{"formula": "Hf₃Zr₄ON₆", "sg": "P1, #1", "case": "far pair", "xc": "r2SCAN meta-GGA", "shortest O–O distance [angstrom]": 4.607}